Compound & System & Method & Remark & Size of the quadrupole coupling C_Q of ⁷¹Ga (mean over 28 sites where that is Ga) [MHz] & Size of the quadrupole coupling C_Q of ⁷¹Ga (lowest of 28 sites where that is Ga) [MHz] & Size of the quadrupole coupling C_Q of ⁷¹Ga (highest of 28 sites where that is Ga) [MHz] & Scatter (1σ) of the size of the quadrupole coupling C_Q of ⁷¹Ga (over 28 sites where that is Ga) [MHz] & Size of the quadrupole coupling C_Q of ⁷¹Ga (mean over the 22 sites where it's bonded to 4 O) [MHz] & Size of the quadrupole coupling C_Q of ⁷¹Ga (mean over the 5 sites where it's bonded to 5 O) [MHz] \\
\hline
amorphous GaZnO_x (Ga/Zn = 5/1) & metal atom (of those within 4 Å) whose 1s level changes most at an O vacancy (charge +2) & DFT-r2SCAN & such values missed their lab check; a learned potential made the glass; some sites include a lasting rearrangement of the glass & 26.5 & 10.1 & 59.1 & 12.4 & 26.4 & 20.8 \\